First-principles data

Within transition-state theory on PBEsol with r2SCAN+rVV10's prefactor, an isolated Na adatom on the bare AlN(101̄0) surface (remark: the same calculation in r2SCAN+rVV10 missed its lab check on barriers; only a scale, as the barrier is under 3 kT) is found to have a hopping rate per path in the easiest direction at 25 °C of 1.9e+11 s⁻¹, a hopping rate per path in the easiest direction at 100 °C of 3.2e+11 s⁻¹, a hopping rate per path in the easiest direction at 250 °C of 5.6e+11 s⁻¹ and a hopping rate per path in the easiest direction at 400 °C of 7.6e+11 s⁻¹. A substitutional Ir atom in cubic W (space group Im3̄m, cubic) was studied in r2SCAN (remark: not checked against measurements), where its solution energy of Ir relative to bulk Ir equals 0.81 eV. An O atom (bonded to 4 Zn; 2.79 Å from the defect) at interstitial H (charge -1; as H on metal; nearest metals Zn at 1.7 Å, Zn at 1.8 Å, Zn at 2.2 Å, Zn at 2.7 Å and Zn at 2.7 Å) in amorphous ternary oxide containing indium and zinc in a mole ratio of 1 to 5 was studied in r2SCAN (remark: such values missed their lab check; a learned potential made the glass; usually not the lowest form at this charge), where its ¹⁷O NMR quadrupolar coupling parameter C_Q equals 1.43 MHz and its quadrupolar asymmetry parameter ηQ equals 0.62. The band of the bend of SH bonded to Mo (one mode per cell) at the reacting site after the step O-MoOCl3* + H2S → O-MoOCl2(SH)* + HCl (earlier: MoOCl4 binds at O-H and loses Cl as HCl) on α-cristobalite SiO₂(101) surface with 4.9 single silanol groups per nm² (lateral cell size 1.6 nm²) was studied in PBEsol (remark: not checked against measurements; the product may have lower forms; less sure, as it couples to atoms that were held), where its out-of-plane IR intensity per cell equals 2.6 km/mol. Within PBEsol, the step edge parallel to [001] between (110) terraces of cubic Rh (space group Fm3̄m, cubic) (stepped (320) face without reconstruction, monolayer steps, 6.7 Å terrace width, 6-coordinate Rh atom counting bonds up to 3.20 Å) is found to have an outward relaxation perpendicular to the vicinal surface relative to the bulk-terminated position of -0.14 Å, a mean bond-length relaxation (d − d_bulk)/d_bulk of -2.5 % and a centre of the occupied d band (εd − EF) of -2.17 eV. Within PBEsol, Nb_5 cluster on the clean Ti-terminated TiN(111) surface (most stable three-dimensional or standing geometry) (remark: includes a change of the slab's own moment; the slab's magnetism may be an artefact) is found to have a d_min(Nb-Nb) in the cluster of 2.42 Å, a shortest bond length to surface Ti of 2.66 Å, a Σq_Bader over the cluster atoms of -1.45 e, a sum of the Hirshfeld spin moments of the cluster atoms of 0.0 Bohr magnetons and an adhesion energy of the cluster to the support, without cluster relaxation energy (positive = attractive) of 14.50 eV. Ti substituting for Co at the coincidence interface between O-terminated α-quartz SiO₂(0001) and B20 CoSi(001) (one impurity atom per 1.54 nm², near-coincidence match of 8:7 surface cells, in-plane rotation 0°, misfit accommodated by straining SiO₂ 2.9% and 1.8%) was studied in PBEsol (remark: the same calculation in r2SCAN missed its lab check; an idealized interface, with no sites tried inside the SiO2; the partner has distorted; the host has moments that may be an artifact; the interface was relaxed in a higher electronic state; the conductor would break within itself first; the fracture surfaces are metastable; the bare oxygen-rich face may have a lower form), where its free-surface minus interface segregation energy per solute atom (Rice-Wang, negative = embrittling), with the solute on the CoSi fracture surface equals 0.80 eV. Within LAK on r2SCAN+rVV10 geometries, Mo-site-doped 2H-MoTe₂ (P63/mmc) with an atomic ratio Re/(Mo + Re) of 3.12% (4.1×10²⁰ cm⁻³) (no SOC, bulk layered, periodic neutral dopants at the undoped r2SCAN+rVV10 lattice constants, mm2 site) (remark: not checked against measurements; another form is close in energy, and other methods may prefer it) is found to have a rhenium character of the conduction band edge of 2.7 % and an energy of the minority-spin conduction band edge relative to the majority-spin edge of 0.009 eV. Be on Si's site next to interstitial O in 4H-SiC (space group P63mc) (4H polytype, charge -1, spin 1/2, on the quasi-cubic site of Si, about Cs symmetry, nucleus: O with 1 C at 1.36 Å, 1 Si at 1.67 Å and 1 Be at 1.78 Å, part of the defect, 1.36 Å from the atom with the most spin) was studied in r2SCAN on HSE06 geometries (remark: in a test radical the isotropic part was over 25% off the all-electron value), where its ¹⁷O hyperfine coupling (Axx + Ayy + Azz)/3 equals -24.4 MHz and its anisotropic ¹⁷O hyperfine coupling constant b (A∥ = a + 2b) equals -15.9 MHz. Within r2SCAN+rVV10//rev-vdW-DF2, decomposition of adsorbed Al(CH₃)Cl₂ to adsorbed AlCl₂ and adsorbed CH₃ on Al/Ru-terminated RuAl(110) (remark: the same calculation in rev-vdW-DF2 missed its lab check; the slab's lower magnetic state isn't used) is found to have an activation energy from the adsorbed reactant of 0.30 eV and a TS energy vs. gas-phase reactant of -2.12 eV. Within r2SCAN, an In atom (bonded to 5 O at 2.10 to 2.18 Å) in amorphous InGaZnO4 (cooled at 3 K/ps) (defect-free, quenched sample 6) (remark: such values missed their lab check, which had only other elements; a learned potential made the glass) is found to have an indium-115 quadrupolar coupling C_Q of 317 MHz and a quadrupolar asymmetry parameter ηQ of 0.11. Within r2SCAN, Zn at the Σ7 (321)[-111] symmetric tilt grain boundary in fcc Ir (substituting for Ir, 1.21 solute atoms per nm²) is found to have a closest Zn-Ir approach of 2.51 Å, a Bader charge on the zinc solute of 0.65 e and a dilation normal to the GB plane relative to the clean GB of 0.00 Å. Within RPBE//r2SCAN+rVV10, the removal of one surface atom as InCl(g) on clean (110) surface of InP following HCl adsorption to a coverage of 8.2 molecules/nm² (lateral cell area of 1.47 nm²) (remark: not checked against measurements; a rebuilt layer, which a real surface needn't reach; an upper bound) is found to have a minimum removal energy over the sites sampled, any ligands coming from the surface of 1.97 eV. HCOOH* → COOH* + H* on Mo(110) already carrying 2.7 × 10¹⁴ CH₂CHCH₂/cm² (simulation cell of 1.12 nm² in the surface plane) was studied in harmonic transition-state theory on optB88-vdW//rev-vdW-DF2 (remark: the same calculation in rev-vdW-DF2 missed its lab check on clean surfaces' barriers; the barrier may be far too high, as the path may not begin at the reactant's lowest pose), where its lg(k_fwd/s⁻¹) at 200 °C equals 9.7, its lg(k_fwd/s⁻¹) at 300 °C equals 10.4 and its lg(k_fwd/s⁻¹) at 400 °C equals 10.8. Within binary-encounter-Bethe (BEB) theory on G0W0 levels//ωB97X-D3(BJ), gaseous WOF4(AsH3) (name: (arsine)tetrafluorooxotungsten) (remark: not checked against measurements) is found to have a total electron ionization cross section at 12 eV of 0.0606 Å², a total electron ionization cross section at 15 eV of 0.611 Å², a total electron ionization cross section at 20 eV of 3.38 Å², a total electron ionization cross section at 30 eV of 8.16 Å², a total electron ionization cross section at 50 eV of 12.7 Å² and a total electron ionization cross section at 70 eV of 14.3 Å². Within HSE06, Ga on Al's site next to a vacancy of O in α-Al2O3 (space group R-3c) (net spin 1 μB at charge -1 and 0 μB at charge -2) is found to have an offset ΔQ of the potential energy curve minima for charge states -1 and -2 of 3.44 amu^½ Å and a maximum atomic displacement between charge states -1 and -2 of 0.36 Å. A vanadium-on-Al substitution in tetragonal Al₃Ru₂ (space group I4/mmm, tetragonal) (most favorable crystallographically distinct site, rich conditions limited only by the pure elements or spontaneous vacancies, no other intermetallics or compounds included) was studied in RPBE on r2SCAN geometries (remark: not checked against measurements), where its dissolution energy of V from bulk V (Ru-rich) equals -0.68 eV and its dissolution energy of V from bulk V (Al-rich) equals 0.44 eV. Pt dissolved in hexagonal MoP (space group P6̄m2, hexagonal) (Δμi ≤ 0 and vacancy E_f ≥ 0 as the only bounds on the rich limits, no limits from other compounds) was studied in PBEsol on r2SCAN geometries (remark: not checked against measurements), where its equilibrium activation energy for diffusion by the interstitial mechanism, relative to its most stable site (Mo-rich limit) equals 5.71 eV and its equilibrium activation energy for diffusion by the interstitial mechanism, relative to its most stable site (P-rich limit) equals 6.77 eV. An N atom (bonded to 2 C, and to Ga of the surface) of intact adsorbed pyridine on clean β-Ga₂O₃(010) surface (coverage 0.73 × 10¹⁴ cm⁻²) was studied in r2SCAN ΔSCF on r2SCAN+rVV10 geometries (remark: its lab check passed, but had no case like this; the surface is metastable, as it has a lower form; less sure, as electrons probably drifted into a level that the hole pulls down), where its N 1s core-level binding energy (CLBE, from the surface's pre-adsorption vacuum level, aligned to one measured peak) equals 406.24 eV. Within PBE0-D3(BJ) on r2SCAN+rVV10 geometries, the reaction Si-N + H2 → Si-H + H-N of one molecule with one Si-N bond in a-Hf₂Si₂O₅N₂ (at one 1.68 Å bond picked as typical, with the attacked Si bonded to 2 O and 2 N, and the leaving N to 2 Si and 1 Hf at angles of 126° and 134° to the bond) (remark: a learned potential made the glass; the attacked bond doesn't fully break) is found to have a calculated product-state energy gap of the cell at the Gamma point of 5.36 eV. The reaction Si-H* + BEt3 → Si-BEt2* + C2H6 (ligand exchange on a hydrogen-ended surface) on H-terminated Si(100)-(2×1) with one H per dimer atom (periodic cell with a 1.18 nm² cross section) was studied in r2SCAN+rVV10, where its change in the slab's outward dipole per supercell on going from the initial surface to the saddle point equals 0.19 e Å, its Hirshfeld atomic charge q of the Si reaction center at the transition state equals 0.09 e, its Hirshfeld atomic charge q of the H reaction center at the transition state equals 0.03 e, its Hirshfeld atomic charge q of the B reaction center at the transition state equals 0.02 e, its Hirshfeld atomic charge q of the C reaction center at the transition state equals -0.06 e and its outward dipole moment change Δμ per cell after the reaction step, relative to the surface before it, excluding any gas-phase product equals 0.20 e Å. Within RPBE//r2SCAN+rVV10, the ligand transfer F* + SiCl2(CH3)2 → Cl* + SiFCl(CH3)2, which hands Cl to a top In atom (originally bonded to 3 O and 3 F) on fluorinated bixbyite In₂O₃(111) with 3.4 F/nm² (lateral cell area of 1.78 nm²) (remark: r2SCAN+rVV10 missed its lab check on barriers; a more strongly bound state lies off this path; the reagent may bind far more strongly at the surface's O) is found to have an effective barrier including desorption, defined as the largest rise from any state to a later state of 1.69 eV. the Si(SiH₃)F₂-SiH₃ + HO₂⁻ reaction in water (Si–Si bond oxidation, silicon cluster model) (explicit solvation by 4 extra waters, 1 molar etchant, oxidation in more than one elementary step) was studied in PBE0-D3(BJ)/SMD//B3LYP-D4 (remark: this method missed its lab check; a deeper minimum may come first, from which it would be higher), where its Gibbs free energy barrier at 25 °C (largest rise from the reactants or any preceding minimum) equals 24.5 kJ mol⁻¹ and its common logarithm of the transition-state theory (TST) rate per bond per second in 1 molar etchant at 25 °C equals 8.5. A B-on-Ga substitution paired with the Li interstitial in GaN (charge +1, Cs symmetry, atom: the defect's B, with 4 N and 1 Li as neighbours) was studied in r2SCAN, where its Einstein frequency along the stiffest axis (all other atoms fixed) equals 754 cm⁻¹, its ν̃_E (intermediate-stiffness axis, all other atoms fixed) equals 575 cm⁻¹ and its lowest principal Einstein frequency of the atom with the rest of the lattice held fixed equals 504 cm⁻¹.